near-interface V_C at SiO$_2$/4H-SiC(1$\bar{1}$00), in 4H-SiC, d = 2.1 Å from interface 2, site CN = 4 (Si) by HSE06 hybrid DFT (remark: one site in one model; the defect moves or rebonds away from this site; this method missed its lab check) → transition level above valence band of amorphous SiO2 (+1/0) 4.71 eV, transition level below conduction band of amorphous SiO2 (+1/0) 2.76 eV